Within r2SCAN on HSE06 geometries, C on N's site next to C on N's site in h-BN [P63/mmc] (at the measured lattice, charge +1, spin 1/2, about C2v symmetry, nucleus: B with 1 N at 1.42 Å and 2 C at 1.51 Å, 1.51 Å from the atom with the most spin) (remark: in a test radical the isotropic part was over 25% off the all-electron value) is found to have an isotropic ¹¹B hyperfine coupling a of -19.8 MHz and an axial ¹¹B hyperfine coupling b (A∥ = a + 2b) of 1.88 MHz.